First-principles data

1. initially bare Mo(100), then modified (added Cl: 2.5 per nm²), recoil ejection of Cl from the surface, kick along the outward normal to the Cl atom, which has 2 Cl-Mo bonds to the surface and is outermost, 0.79 nm² cell at 0 K, one trajectory after a recoil of 4.989 eV: r2SCAN molecular dynamics (remark: the fragment may still share charge with the slab where its flight was stopped) gain in potential energy (at 10.13 fs) 0.74 eV, gain in potential energy (at 22.11 fs) 1.87 eV, gain in potential energy (at 36.32 fs) 2.80 eV, gain in potential energy (at 50.33 fs) 3.37 eV, gain in potential energy (at 70.07 fs) 3.79 eV
2. adsorbate-free ZnO(10-10) (wurtzite), recoil ejection of Zn from the surface, cell 1.34 nm², 0 K, Zn lying 0.34 Å below the highest atom (3 Zn-O bonds to the surface) recoiling with 9.671 eV at 25° from the outward normal, azimuth random and open, single trajectory: r2SCAN molecular dynamics gain in potential energy (at 141.49 fs) 7.80 eV, gain in potential energy (at 180.09 fs) 7.19 eV
3. (111)-oriented copper with 4.6 × 10¹⁴ oxygen atoms/cm² added to its bare surface, recoil ejection of CuO from the surface, CuO incl. shared ligands, outward surface-normal recoil of 7.869 eV (one trajectory), 9 Cu-Cu and 2 O-Cu surface bonds, Cu 1.10 Å below the top atom, 0.66 nm² cell, 0 K: r2SCAN molecular dynamics gain in potential energy (at 128.42 fs) 5.99 eV, gain in potential energy (at 180.31 fs) 6.36 eV
4. surface formed when 8.5 Cl atoms per nm² are added to clean Si(100) with p(2×2) dimer buckling, recoil ejection of SiCl2 from the surface, SiCl₂ with 2 Si-Si bonds to the surface given 6.226 eV of translational energy straight out along the normal, its Si starting 3.57 Å under the highest atom, single run in a 1.18 nm² cell at 0 K: r2SCAN molecular dynamics gain in potential energy (at 15.65 fs) 0.84 eV, gain in potential energy (at 32.38 fs) 2.08 eV, gain in potential energy (at 56.02 fs) 3.68 eV, gain in potential energy (at 91.79 fs) 5.17 eV, gain in potential energy (at 203.08 fs) 4.80 eV, gain in potential energy (at 310.4 fs) 4.70 eV
5. initially bare amorphous HfO₂, then with 7.5 HBr per nm² added, recoil ejection of Br from the surface, kick along the outward normal to the Br atom, which has no covalent bonds to the surface and lies 2.23 Å below the highest atom, 1.19 nm² cell at 0 K, one trajectory after a recoil of 5.44 eV: r2SCAN molecular dynamics (remark: a learned potential made the glass) gain in potential energy (at 119.8 fs) 3.17 eV, gain in potential energy (at 142.3 fs) 3.37 eV, gain in potential energy (at 164.8 fs) 3.51 eV
6. OH + H on Ge(100)-(2×1), one each per dimer, OH same-side along the row, recoil ejection of H from the surface, 3.303 eV H recoil perpendicular to and away from the surface, site 0.66 Å below the outermost atom, 1 H–Ge surface bond, cell area 1.28 nm², 0 K, one run: r2SCAN molecular dynamics gain in potential energy (at 2.27 fs) 1.02 eV, gain in potential energy (at 5.27 fs) 2.27 eV, gain in potential energy (at 9.77 fs) 2.79 eV, gain in potential energy (at 16.11 fs) 3.01 eV
7. α-cristobalite SiO2(101) with 4.9 F per nm², then modified (O replaced by 2 F: 0.6 per nm²), recoil ejection of Si from the surface, kick along the outward normal to the Si atom and not to its ligands, which has 2 Si-O and 2 Si-F bonds to the surface or its ligands and lies 1.00 Å below the highest atom, 1.63 nm² cell at 0 K, one trajectory after a recoil of 20.26 eV: r2SCAN molecular dynamics gain in potential energy (at 11.41 fs) 8.55 eV, gain in potential energy (at 25.78 fs) 14.35 eV, gain in potential energy (at 42.79 fs) 16.11 eV, gain in potential energy (at 61.05 fs) 16.71 eV, gain in potential energy (at 80.34 fs) 14.46 eV
8. fully H-passivated, Si-terminated 4H-SiC(0001), one H per top Si, recoil ejection of C from the surface, single recoil event of 19.71 eV, C knocked outward at 0° to the surface normal, starting 2.10 Å below the highest atom, 4 C-Si bonds to the substrate, 0.98 nm² supercell at 0 K: r2SCAN molecular dynamics gain in potential energy (at 3.08 fs) 2.03 eV, gain in potential energy (at 6.42 fs) 4.78 eV, gain in potential energy (at 9.5 fs) 7.03 eV, gain in potential energy (at 13.89 fs) 9.49 eV, gain in potential energy (at 18.87 fs) 12.12 eV, gain in potential energy (at 25.56 fs) 14.71 eV
9. initially clean MgO(100) in which O is replaced by 2 Cl, 5.7 per square nanometre, recoil ejection of Mg from the surface, single recoil event of 11.52 eV, Mg knocked outward at 0° to the surface normal, starting 1.42 Å below the highest atom, 6 Mg-Cl bonds to the substrate, 1.41 nm² supercell at 0 K: r2SCAN molecular dynamics gain in potential energy (at 5.68 fs) 0.46 eV, gain in potential energy (at 11.53 fs) 1.23 eV, gain in potential energy (at 16.58 fs) 1.64 eV, gain in potential energy (at 22.86 fs) 2.52 eV, gain in potential energy (at 29.65 fs) 4.13 eV, gain in potential energy (at 36.03 fs) 5.55 eV
10. β-Si₃N₄(0001) surface with 6.0 OH/nm² and 6.0 NH/nm², recoil ejection of H from the surface, 5.403 eV H recoil perpendicular to and away from the surface, site 0.69 Å below the outermost atom, 1 H–N surface bond, cell area 1.50 nm², 0 K, one run: r2SCAN molecular dynamics gain in potential energy (at 38.53 fs) 4.83 eV
11. initially clean TiN(100) in which N is replaced by 3 Cl, 2.8 per square nanometre, recoil ejection of Cl from the surface, single recoil event of 5.088 eV, Cl knocked outward at 0° to the surface normal, starting 1.02 Å below the highest atom, 3 Cl-Ti bonds to the substrate, 0.71 nm² supercell at 0 K: r2SCAN molecular dynamics (remark: the fragment may still share charge with the slab where its flight was stopped) gain in potential energy (at 9.98 fs) 0.54 eV, gain in potential energy (at 21.4 fs) 1.52 eV, gain in potential energy (at 34.53 fs) 2.42 eV, gain in potential energy (at 47.16 fs) 3.02 eV, gain in potential energy (at 63.93 fs) 3.53 eV, gain in potential energy (at 83.58 fs) 3.81 eV
12. bare Al(100) slab, one impact of a neutral 25 eV Ar atom, incident perpendicular to a 0 K slab, targeted 0.1 Å from the uppermost Al atom, undeflected path passing 0.10 Å from a top Al atom and 1.90 Å from one 2.1 Å below the top, depths positive below and negative above the uppermost host atom: r2SCAN molecular dynamics (remark: one trajectory, not a mean) gain in potential energy (at 1.2 fs) -0.02 eV, gain in potential energy (at 7.1 fs) 0.05 eV, gain in potential energy (at 13 fs) 0.53 eV, gain in potential energy (at 19.1 fs) 2.55 eV, gain in potential energy (at 26 fs) 11.01 eV, gain in potential energy (at 27.5 fs) 10.37 eV
13. clean α-Al₂O₃(0001) surface, one impact of a neutral 50 eV Ar atom, incident along the normal, aimed at a point 0.1 Å from the highest Al atom, on a line that passes 0.10 Å from Al at the top and 1.61 Å from O 0.1 Å below the top, slab at 0 K, depths below the host's highest atom, negative above it: r2SCAN molecular dynamics (remark: one trajectory, not a mean) gain in potential energy (at 0.8 fs) -0.03 eV, gain in potential energy (at 5 fs) -0.07 eV, gain in potential energy (at 9.2 fs) -0.05 eV, gain in potential energy (at 13.4 fs) 1.51 eV, gain in potential energy (at 18.5 fs) 22.11 eV, gain in potential energy (at 19.4 fs) 23.79 eV
14. bare β-Mo2N(001), recoil ejection of Mo from the surface, single recoil event of 7.835 eV, Mo knocked outward at 0° to the surface normal, starting 0.43 Å below the highest atom, 2 Mo-N bonds to the substrate, 1.44 nm² supercell at 0 K: r2SCAN molecular dynamics gain in potential energy (at 162.01 fs) 6.70 eV, gain in potential energy (at 206.92 fs) 6.92 eV
15. reconstructed OH-terminated amorphous InGaZnO₄ surface with 5.2 HF/nm² added, recoil ejection of F from the surface, 6.383 eV F recoil perpendicular to and away from the surface, site 0.69 Å below the outermost atom, 1 F–Zn surface bond, cell area 1.16 nm², 0 K, one run: r2SCAN molecular dynamics (remark: the fragment may still share charge with the slab where its flight was stopped; a learned potential made the glass) gain in potential energy (at 56.75 fs) 3.55 eV, gain in potential energy (at 67.25 fs) 3.77 eV, gain in potential energy (at 79.25 fs) 3.99 eV
16. (2×1)-reconstructed Si₀.₅Ge₀.₅(100) surface with every dimer atom capped by a single Cl, one impact of a neutral 15 eV Ar atom, along the surface normal, aimed 0.1 Å off the outermost atom (Cl), line of flight 0.10 Å from Cl located 2.0 Å above the top and 0.75 Å from Ge at the top, substrate at 0 K, depths positive below the host's highest atom, negative above: r2SCAN molecular dynamics (remark: one trajectory, not a mean) gain in potential energy (at 81 fs) 5.52 eV, gain in potential energy (at 123 fs) 9.64 eV, gain in potential energy (at 501 fs) 6.12 eV
17. bare W(100), one impact of a neutral 25 eV He atom, incident along the normal, on a line that passes 1.86 Å from W at the top and 1.91 Å from W at the top, slab at 0 K, depths below the host's highest atom, negative above it: r2SCAN molecular dynamics (remark: one trajectory, not a mean) gain in potential energy (at 0.4 fs) 0.06 eV, gain in potential energy (at 2.3 fs) 0.22 eV, gain in potential energy (at 4.1 fs) 0.60 eV, gain in potential energy (at 6 fs) 1.38 eV, gain in potential energy (at 8 fs) 2.94 eV, gain in potential energy (at 10 fs) 5.45 eV
18. bare anatase TiO2(001), recoil ejection of O from the surface, single recoil event of 10.17 eV, O knocked outward at 0° to the surface normal, starting 0.01 Å below the highest atom, 2 O-Ti bonds to the substrate, 1.28 nm² supercell at 0 K: r2SCAN molecular dynamics gain in potential energy (at 59.25 fs) 7.66 eV, gain in potential energy (at 73.99 fs) 7.70 eV
19. free monolayer of h-BN, one impact of a neutral 5 eV Cl atom, incident along the normal, aimed at a point 0.1 Å from the highest B atom, on a line that passes 0.10 Å from B at the top and 1.38 Å from N at the top, slab at 0 K, depths below the host's highest atom, negative above it: r2SCAN molecular dynamics (remark: one trajectory, not a mean) gain in potential energy (at 1.3 fs) -0.24 eV, gain in potential energy (at 13.1 fs) -0.29 eV, gain in potential energy (at 24.9 fs) 0.02 eV, gain in potential energy (at 39.2 fs) 2.82 eV, gain in potential energy (at 41.2 fs) 3.03 eV, gain in potential energy (at 81.5 fs) 2.18 eV
20. GaN(10-10) slab whose top Ga atoms each carry one OH and whose top N atoms each carry one H, recoil ejection of NH from the surface, 8.318 eV of recoil energy imparted along the outward normal to the entire NH moiety, attached via 3 N–Ga bonds with its N lying 2.22 Å beneath the topmost atom, 0.99 nm² simulation cell, 0 K, single run: r2SCAN molecular dynamics gain in potential energy (at 5.36 fs) 1.56 eV, gain in potential energy (at 11.88 fs) 4.74 eV, gain in potential energy (at 20.65 fs) 6.14 eV, gain in potential energy (at 36.99 fs) 6.73 eV, gain in potential energy (at 55.36 fs) 6.89 eV, gain in potential energy (at 80.17 fs) 7.35 eV